F-43m GaP containing 7.7×10²⁰ cm⁻³ of Mg_Ga defects (3.12% of Ga sites), periodic array of neutral dopants, at the undoped r2SCAN lattice, no spin-orbit coupling
functional: DFT (r2SCAN)
remark: not checked against measurements
shift of the valence band edge on doping (aligned at the host's cores): 0.064 eV
spectral weight kept by the valence band edge: 97 %
share of the valence band edge on Mg: 0.5 %
shift of the conduction band edge on doping (aligned at the host's cores): 0.054 eV
spectral weight kept by the conduction band edge: 97 %
share of the conduction band edge on Mg: 0.2 %